DFT results

BEEF-vdW gives the ZrTi$_4$Ir(100) surface [C2/m] (8.1 Å film) a work function Φ of 3.65 eV.

PBEsol gives Pt$_8$CuAg$_3$ [P$\bar{4}$m2] a volume of 16.5 Å3/atom.

r2SCAN gives a Co$_{Zn}$ center in AgZn$_2$Ga [P4/mmm] (1 in 16) (remark: doubtful: the k-mesh, or the interpolation on it, may be too coarse) an electronic density of states near the Fermi level (within about 0.4 eV) of 0.256 states/eV per atom.

TM predicts that CrPt$_3$ [P6$_3$/mmc] has a net spin moment of 0.64 μB/atom. When CrPt3 (Cu3Au type, Pm-3m) is measured, the saturation moment per atom is 0.545 μB (0 K, ordered state).

r2SCAN gives a Se$_{Zn}$ center in stannite-type Cu$_2$ZnSiTe$_4$ (1 in 4) (remark: doubtful) a substitution energy of 2.18 eV.

LDA predicts that a nanosheet of MnGeSe$_4$ [P2/m] (2 layers) has an electronic density of states near the Fermi level (within about 0.2 eV) of 0.344 states/eV per atom, a spin polarisation near the Fermi level of -19.01 % and a highest spin magnetic moment among all atomic sites of 2.668 μ_B.

vdW-DF2 predicts that Ga$_7$AlTe$_3$Se$_5$ [P3m1] has a computed largest E$_g$ near the Fermi energy of 0.451 eV and a computed highest occupied to lowest unoccupied eigenvalue gap of 0.451 eV.

r²SCAN+SOC gives the (10-10) surface of Hf5MoN6 [P-62m] (13.8 Å film) (remark: doubtful: it includes the strain energy of another functional's geometry) a surface energy of 2.65 J/m2.